Computed values

gas-phase dissociative electron attachment e⁻ + HCOOMe → CH2OCHO⁻ + H, parent molecule: methyl formate by r2SCAN-D4//ωB97X-D3(BJ) (remark: not checked against measurements) => E_th (thermochemical, 0 K) 3.42 eV
CsCl-type rhodium aluminide by RPBE//rev-vdW-DF2 (remark: not checked against measurements) => temperature-dependent free energy of formation evaluated at 200 °C in the harmonic approximation -1.042 eV atom⁻¹, temperature-dependent free energy of formation evaluated at 300 °C in the harmonic approximation -1.037 eV atom⁻¹, temperature-dependent free energy of formation evaluated at 400 °C in the harmonic approximation -1.033 eV atom⁻¹
amorphous In-Zn oxide (In:Zn = 1:2), Zn atom (bonded to 4 O; 2.64 Å from the defect) at interstitial H (charge -1; as a hydroxyl; nearest metals Zn at 2.5 Å, Zn at 2.5 Å, In at 2.5 Å, Zn at 2.6 Å and Zn at 2.8 Å) by DFT-r2SCAN (remark: not checked against measurements; a learned potential made the glass; metals trap two of the electrons, and in HSE06 such forms are almost never as stable as charge +1; without the cell's charged background, about 0.2 eV higher per unit of positive charge; with the core hole its sign may differ) => initial-state Zn 1s binding energy relative to the average for zinc in the defect-free film -0.04 eV, initial-state Zn 1s core-level binding energy shift relative to the same atom in the defect-free structure 0.18 eV
the reaction CH2C(C)C(C)CH* → CH2CC* + CHCC* on Ru(10-11) by r2SCAN+rVV10//rev-vdW-DF2 (remark: not checked against measurements) => reaction energy with each species adsorbed separately -0.31 eV
skutterudite LaRu4Sb12, r2SCAN structure by LAK + Boltzmann transport with a constant mean free path (remark: not checked against measurements) => [ρ(B) − ρ(0)]/ρ(0) (orbital, B ⊥ J, mean of three axes, Bλ = 100 T nm) 2.0 %, [ρ(B) − ρ(0)]/ρ(0) (orbital, B ⊥ J, mean of three axes, Bλ = 1000 T nm) 61 %, longitudinal orbital magnetoresistance Δρ/ρ at Bℓ = 100 T nm, averaged over three axes 1.2 %, longitudinal orbital magnetoresistance Δρ/ρ at Bℓ = 1000 T nm, averaged over three axes 27 %
amorphous In-Ga-Zn-O (In:Ga:Zn = 1:2:1), O atom (neighbours Ga at 1.83 Å (which has 4 O), Zn at 1.95 Å (4 O), Zn at 1.97 Å (4 O); 2.98 Å from the defect) at an O vacancy holding one H (charge -1; as H on metal; the missing O was bonded to 1 In, 1 Ga and 1 Zn; nearest metals Ga at 1.7 Å, In at 2.1 Å, Zn at 2.5 Å, Ga at 2.9 Å and Ga at 3.1 Å) by LAK ΔSCF on r2SCAN geometries (remark: not checked against measurements; a learned potential made the glass; it may ionize in a larger cell; metals trap two of the electrons, and in HSE06 such forms are almost never as stable as charge +1; without the cell's charged background, about 0.2 eV higher per unit of positive charge) => O 1s XPS binding energy shift vs. the mean over O atoms in the defect-free film 0.08 eV
dinickel silicide (Ni2Si) (space group No. 62), Ge at the Si position (Ge_Si) by r2SCAN + defect scattering theory (remark: not checked against measurements) => isotropic average of the dilute-limit defect resistivity per at.% 0.372 μΩ cm per at.%, dilute-limit defect resistivity per at.% for current along a 0.363 μΩ cm per at.%, dilute-limit defect resistivity per at.% for current along b 0.354 μΩ cm per at.%, residual resistivity increase per at.% of defects along [001], dilute limit 0.400 μΩ cm per at.%
gas-phase reaction ZnMeCl → ZnCl + Me by CCSD(T)//PBE0-D3(BJ) (remark: the same calculation in ωB97M-V missed its lab check) => bond-breaking enthalpy at 298 K 327.0 kJ/mol
initially bare Mo(110), after adsorbing 4.8 H per nm², reaction 1/2 H2(g) → H(surface), 0.84 nm² cell by RPBE//r2SCAN+rVV10 (remark: r2SCAN+rVV10 missed its lab check) => mean differential reaction energy over the range from zero to this coverage -0.59 eV, mean ΔE_rxn from 3.6 nm⁻² up to this coverage -0.60 eV
non-crystalline InGaZnO4, 12 O atoms (those within 4 Å of the defect) at an O vacancy holding one H (charge +1; as H on metal; the missing O was bonded to 3 In and 1 Ga; nearest metals In at 2.2 Å, Ga at 2.3 Å, In at 2.3 Å, In at 2.7 Å and Ga at 3.6 Å) by DFT-r2SCAN (remark: not checked against measurements; a learned potential made the glass; without the cell's charged background, about 0.2 eV higher per unit of positive charge) => initial-state contribution to the mean oxygen 1s binding-energy shift from the same atoms in the absence of the defect 0.00 eV
iridium (Ir) (space group No. 225), free-standing (111) slab, 0.67 nm thick,, 3 atomic layers, with 7.8 O atoms/nm² adsorbed in an ordered layer on the top face, 300 K, current along [1-21] by PBEsol + non-self-consistent spin-orbit coupling on rescaled r2SCAN geometries (remark: not checked against measurements; functionals differ widely on its moments) => ballistic conductance per unit width at E − E_F = -0.2 eV 12.5 G₀/nm, ballistic conductance per unit width at E − E_F = -0.1 eV 12.5 G₀/nm, ballistic conductance per unit width at E − E_F = +0.1 eV 12.5 G₀/nm, ballistic conductance per unit width at E − E_F = +0.2 eV 11.7 G₀/nm
gas-phase dissociation SiMe3(OH)⁺ → SiMe2(OH) + CH3⁺ by ωB97M-V//ωB97X-D3(BJ) (remark: not checked against measurements) => dissociation energy (T = 0 K) 4.43 eV
Hf-doped wurtzite AlN with Hf on 6.25% of cation sites and charge-compensating vacancies on 2.08% of cation sites, (0001) film at +3% biaxial strain, one quasi-random Al44Hf3N48 cell by r2SCAN+rVV10 (remark: this method missed its lab check) => k_t^2 22.3 %
(001) superlattice composed of the perovskites SrTiO3 and LaAlO3, 1 and 1 cation planes in turn, stress-free, space group P4bm by DD-PBE0 on r2SCAN+rVV10 geometries (remark: not checked against measurements) => theoretical electronic band gap 3.6 eV
GaN with 25% cation-site Sc doping in the layered-hexagonal (h-BN-type) phase, layers held planar, clamped to the wurtzite phase's (0001) plane at -1% biaxial strain, one quasi-random Ga36Sc12N48 cell by r2SCAN+rVV10 => ECN(Ga) 3.1, mean bond length at Ga sites 1.840 Å, ECN(Sc) 3.9, mean bond length at Sc sites 2.024 Å, ECN(N) 3.1, mean bond length at N sites 1.873 Å
amorphous In-Ga-Zn-O (In:Ga:Zn = 10:1:1), In atom (bonded to 6 O; 3.80 Å from the defect) at an O vacancy (charge +2; the missing O was bonded to 3 In and 1 Zn; nearest metals Zn at 2.1 Å, In at 2.2 Å, In at 2.3 Å, In at 2.3 Å and Ga at 3.4 Å) by DFT-r2SCAN (remark: such values missed their lab check, which had only other elements; a learned potential made the glass) => ¹¹⁵In C_Q 214 MHz, electric field gradient asymmetry parameter 0.61